DFT results

Ta2N in P-31m, H trapped at a vacancy of N, the lowest of the inequivalent N sites, H next to 6 Ta | DFT-r2SCAN (remark: rough, from a coarse k-mesh) | relaxation volume -1.3 Å³
c-silicon, germanium-vacancy complex, in its lowest form at each charge | DFT-HSE06 (remark: the spin is unsure) | relaxation volume (charge -1, Fermi level at the valence band top) -18.6 Å³ | relaxation volume (charge -1, Fermi level at the conduction band bottom) -15.7 Å³ | slope of the formation energy with tensile biaxial strain in the (001) plane (charge -1, Fermi level at the valence band top, minimum over orientations) 61 meV/% | slope of the formation energy with tensile biaxial strain in the (001) plane (charge -1, Fermi level at the valence band top, maximum over orientations) 306 meV/% | slope of the formation energy with tensile strain under uniaxial stress along [110] (charge -1, Fermi level at the valence band top, minimum over orientations) 25 meV/% | slope of the formation energy with tensile strain under uniaxial stress along [110] (charge -1, Fermi level at the valence band top, maximum over orientations) 220 meV/%
cubic niobium in No. 229, substitutional hafnium | DFT-r2SCAN | relaxation volume (216-site supercell) 3.8 Å³ | distance from the defect atom to the nearest Nb atom 2.93 Å | Bader charge of the Hf defect atom 0.73 e
B2 NiAl in Pm-3m, Ge on Ni's site | DFT-PBEsol (remark: not checked against measurements) | relaxation volume 7.7 Å³ | slope of the formation energy with tensile biaxial strain in the (001) plane -58 meV/% | slope of the formation energy with tensile strain under uniaxial stress along [100] -17 meV/%
4H-SiC in P63mc, interstitial Au, in the lowest form on its migration path | DFT-PBEsol (remark: a rival form or path lies close; not checked against measurements) | relaxation volume (charge +1, Fermi level at the valence band top) 20.9 Å³ | relaxation volume (charge +1, Fermi level at the conduction band bottom) 21.1 Å³
monoclinic hafnia, titanium atom occupying a hafnium lattice site complexed with a nitrogen atom occupying an oxygen lattice site, in its lowest form at each charge | DD-r2SCAN (remark: not checked against measurements) | relaxation volume (charge +2, Fermi level at the valence band top) -3.1 Å³ | relaxation volume (charge +2, Fermi level at the conduction band bottom) -0.6 Å³
face-centered cubic gold, fluorine interstitial defect, in the lowest form on its migration path | DFT-r2SCAN (remark: the same calculation in PBEsol missed its lab check) | relaxation volume 18.6 Å³
rutile tin dioxide, lithium interstitial defect, in the lowest form on its migration path | DFT-r2SCAN (remark: not checked against measurements) | relaxation volume (charge +1, Fermi level at the valence band top) 4.2 Å³ | relaxation volume (charge +1, Fermi level at the conduction band bottom) 12.8 Å³
A-lanthana, copper atom occupying a lanthanum lattice site, in its lowest form at each charge | DFT-HSE06 (remark: not checked against measurements) | relaxation volume (charge 0) -3.9 Å³ | slope of the formation energy with tensile biaxial strain in the (001) plane (charge 0) -44 meV/% | slope of the formation energy with tensile strain under uniaxial stress along [100] (charge 0, minimum over orientations) -37 meV/% | slope of the formation energy with tensile strain under uniaxial stress along [100] (charge 0, maximum over orientations) 10 meV/%
wurtzite beryllium oxide, fluorine atom occupying an oxygen lattice site, in its lowest form at each charge | DD-r2SCAN (remark: not checked against measurements) | relaxation volume (charge +1, Fermi level at the valence band top) 1.9 Å³ | relaxation volume (charge +1, Fermi level at the conduction band bottom) 10.0 Å³ | slope of the formation energy with tensile biaxial strain in the (001) plane (charge +1, Fermi level at the valence band top) 8 meV/% | slope of the formation energy with tensile strain under uniaxial stress along [100] (charge +1, Fermi level at the valence band top) 3 meV/%
zinc-blende ZnS in F-43m, interstitial H next to interstitial H, in its lowest form at each charge | DFT-r2SCAN (remark: the pair may not be bound; not checked against measurements) | relaxation volume (charge +2, Fermi level at the valence band top) 28.6 Å³ | relaxation volume (charge +2, Fermi level at the conduction band bottom) 47.3 Å³ | slope of the formation energy with tensile biaxial strain in the (001) plane (charge +2, Fermi level at the valence band top, minimum over orientations) -119 meV/% | slope of the formation energy with tensile biaxial strain in the (001) plane (charge +2, Fermi level at the valence band top, maximum over orientations) -105 meV/% | slope of the formation energy with tensile strain under uniaxial stress along [110] (charge +2, Fermi level at the valence band top, minimum over orientations) -75 meV/% | slope of the formation energy with tensile strain under uniaxial stress along [110] (charge +2, Fermi level at the valence band top, maximum over orientations) -48 meV/%
alpha-quartz GeO2 in P3121, F on O's site, in its lowest form at each charge | DFT-r2SCAN (remark: not checked against measurements) | relaxation volume (charge -1, Fermi level at the valence band top) 2.0 Å³ | relaxation volume (charge -1, Fermi level at the conduction band bottom) -4.7 Å³ | slope of the formation energy with tensile biaxial strain in the (001) plane (charge -1, Fermi level at the valence band top) -41 meV/% | slope of the formation energy with tensile strain under uniaxial stress along [100] (charge -1, Fermi level at the valence band top, minimum over orientations) -25 meV/% | slope of the formation energy with tensile strain under uniaxial stress along [100] (charge -1, Fermi level at the valence band top, maximum over orientations) -6 meV/%